| Formula | Symmetry | Case | Method | Remark | Result |
|---|---|---|---|---|---|
| Hf<sub>2</sub>MnRh | Fm-3m, No. 225 | (110) face, slab thickness = 11.2 Å | DFT-r2SCAN | - | average DOS within approximately ±0.2 eV of the Fermi level 0.542 states/eV per atom; spin polarization P close to the Fermi level -28.57 %; highest spin moment of any atom 3.357 Bohr magnetons |
| V<sub>3</sub>Si<sub>2</sub> | P4/mbm, No. 127 | - | DFT-r2SCAN | - | average DOS within approximately ±0.2 eV of the Fermi level 0.783 states/eV per atom |
| TiPt<sub>5</sub> | Cmmm, No. 65 | (100) face, slab thickness = 9.7 Å | TM | - | average DOS within approximately ±0.2 eV of the Fermi level 0.791 states/eV per atom |
| Ca<sub>2</sub>YGa<sub>6</sub> | P6/mmm, No. 191 | (10-10) face, slab thickness = 19.0 Å | DFT-PBEsol | - | average DOS within approximately ±0.2 eV of the Fermi level 0.515 states/eV per atom |
| MgZrPdAg | F-43m, No. 216 | (110) face, slab thickness = 13.9 Å | DFT-HSE06 | - | average DOS within approximately ±0.2 eV of the Fermi level 0.474 states/eV per atom |
| Pt<sub>3</sub>AuZn<sub>4</sub> | P4/mmm, No. 123 | (110) face, slab thickness = 10.1 Å | DFT-r2SCAN | doubtful | average DOS within approximately ±0.2 eV of the Fermi level 0.366 states/eV per atom |
| Ba2SrFeO6 | I4/m | (100) surface, 11.8 Å film | DFT-PBEsol | - | average DOS within approximately ±0.2 eV of the Fermi level 0.491 states/eV per atom; spin polarization P close to the Fermi level -90.00 %; highest spin moment of any atom 2.225 Bohr magnetons |
| BaAg<sub>3</sub>In | I4mm, No. 107 | - | DFT-PBEsol | - | average DOS within approximately ±0.2 eV of the Fermi level 0.459 states/eV per atom |
| PtPb<sub>2</sub> | I4/mcm, No. 140 | (100) face, slab thickness = 10.5 Å | r²SCAN+SOC | - | average DOS within approximately ±0.2 eV of the Fermi level 0.554 states/eV per atom |
| Sr<sub>2</sub>PdIn<sub>2</sub> | - | (001) thin film, thickness ≈ 11 Å, indices referred to the ordered cell, Sn substituted for the outermost In | DFT-HSE06 | - | average DOS within approximately ±0.2 eV of the Fermi level 0.392 states/eV per atom |
| WIr<sub>5</sub>Al<sub>4</sub> | P4/mmm, No. 123 | (110) face, slab thickness = 4.1 Å | DFT-PBEsol | - | average DOS within approximately ±0.2 eV of the Fermi level 0.818 states/eV per atom |
| Sc<sub>2</sub>HfGa | P4/mmm, No. 123 | (110) face, slab thickness = 4.5 Å | MS-PBEl | - | average DOS within approximately ±0.2 eV of the Fermi level 0.971 states/eV per atom |
| epsilon-Cu<sub>3</sub>Sn | Pmmn, No. 59 | - | HSEsol | - | average DOS within approximately ±0.2 eV of the Fermi level 0.216 states/eV per atom |
| ScNiAlN | P4/nmm, No. 129 | (100) face, slab thickness = 9.9 Å | DFT-r2SCAN | - | average DOS within approximately ±0.2 eV of the Fermi level 0.484 states/eV per atom |
| HgBi<sub>2</sub> | P-3m1, No. 164 | - | DFT-r2SCAN | - | average DOS within approximately ±0.2 eV of the Fermi level 0.253 states/eV per atom |
| PtInF<sub>6</sub> | C2/m, No. 12 | - | HSE06+D3(BJ) | doubtful: the average over energy may be far from the value at the Fermi level itself, and can even change the other way | average DOS within approximately ±0.2 eV of the Fermi level 0.534 states/eV per atom |